DFT results

compound, space group, method, remark, result
C8H4As2, P21/c, HSE06+D3, -, volume per atom 15.7 A^3/atom
HfPd2NiGe2, P-4m2, OFR2, -, electronic DOS in a window of about ±0.2 eV centered on the Fermi energy 0.652 states/eV per atom
Ca2SiO4, P21/m, TM, -, m_e* 0.51 m₀
FeCoAl2, P4/mmm, r2SCAN, doubtful: it relaxed to a cell whose proportions differ from the given one's by over 8%, formation energy -0.38 eV/atom